Simulation summary

We ran N12 on BaIrTe in P-6m2, #187 and found that its energy of formation is -0.56 eV per atom.
We ran RPA@r²SCAN on Zn2TiGeO6 in R3, #146 and found that its energy of formation is -2.19 eV per atom.
When ordered CdI0.5Cl1.5 in Cm, #8 is calculated with DFT (r2SCAN) (remark: doubtful: it includes the strain energy of another functional's geometry), the energy of formation is -1.23 eV per atom.
When Ca2AlBiO6 in I4/m, #87 is calculated with hybrid DFT (HSE06), the energy of formation is -2.26 eV per atom.
We ran WC on Ti3MoRh2 in P4/mmm, #123 (remark: doubtful: it includes the strain energy of another functional's geometry) and found that its energy of formation is -0.63 eV per atom.
We ran PET-OMat-S+D3(BJ) (machine-learned potential) on ordered Cd0.6Zn0.4Se0.2Te0.8 in I-4m2, #119 and found that its energy of formation is -0.39 eV per atom.
We ran DFT-PBEsol on CsRbAgCl7 in I-4m2, #119 and found that its energy of formation is -1.03 eV per atom.
We ran BLYP on InTa3B8 in P6/mmm, #191 and found that its energy of formation is -0.31 eV per atom.
We ran SevenNet-0+D3(BJ) (machine-learned potential) on Cs3F2I in P-3m1, #164 and found that its energy of formation is -2.38 eV per atom.
When CoAgSn4 in P4/mmm is calculated with DFT (LDA), the energy of formation is -0.05 eV per atom.
We ran hybrid DFT (HSE06) on GaB2P2Sb in P3m1, #156 and found that its energy of formation is -0.02 eV per atom.
We ran hybrid DFT (HSE06) on MgTa2O6 in C2/m (remark: doubtful: it includes the strain energy of another functional's geometry) and found that its energy of formation is -2.89 eV per atom.
We ran DFT (r2SCAN) on Fr2HfF6 in P-3m1, #164 and found that its energy of formation is -3.68 eV per atom.
We ran DFT-PBEsol on Zr4PN3 in Pm-3m, #221 and found that its energy of formation is -1.51 eV per atom.
When ordered AlP0.6Sb0.4 in R3m, #160 is calculated with DFT-PBEsol, the energy of formation is -0.31 eV per atom.
When Ta2V3Mn in R-3m is calculated with MACE-MPA-0 (machine-learned potential), the energy of formation is -0.23 eV per atom.